Calculated properties

formula & space group & case & functional & remark & defect formation energy [eV] \\
\hline
H$_6$OsSr$_2$ & Fm-3m & neutral Sr vacancy defect ($\mathrm{Vac_{Sr}}$), 72-atom cell, from the pure elements & r²SCAN+D3(BJ) & - & 6.4 \\
Au$_4$InMgSc$_2$ & R-3m & neutral In on the Au site ($\mathrm{In_{Au}}$) (next to 6 Au, 1 In, 3 Mg and 4 Sc), 32-atom cell, from the pure elements & vdW-DF3-opt1 & doubtful: it includes the strain energy of another functional's geometry & 0.8 \\
Hf$_3$Se$_4$Te$_4$Ti & P3m1 & neutral Ti on the Te site ($\mathrm{Ti_{Te}}$) (site 2 of 4), 36-atom cell, from the pure elements & PET-OMat-S (machine-learned potential) & doubtful: it includes the strain energy of another functional's geometry & 2.6 \\
Al$_2$As$_6$In$_5$P & I-4m2 & neutral In self-interstitial ($\mathrm{In_{i}}$), 28-atom cell, from the pure elements & r2SCAN meta-GGA & - & 3.0 \\
C$_5$Si$_4$Ti & Imm2 & neutral Si on the Ti site ($\mathrm{Si_{Ti}}$), 50-atom cell, from the pure elements & r2SCAN meta-GGA & - & -0.5 \\
Au$_2$Cr & I4/mmm & neutral Au vacancy defect ($\mathrm{Vac_{Au}}$), 24-atom cell, Au-rich & OFR2 & doubtful: it includes the strain energy of another functional's geometry & 1.4 \\
Ti$_2$V$_5$W$_5$ & P3m1 & neutral W on the Ti site ($\mathrm{W_{Ti}}$) (14-fold site), 36-atom cell, from the pure elements & PET-MAD-S 1.6 (machine-learned potential) & - & -0.2 \\
Ag$_5$F$_8$In & I-4 & neutral F self-interstitial ($\mathrm{F_{i}}$), 28-atom cell, from the pure elements & r2SCAN meta-GGA & - & -0.6 \\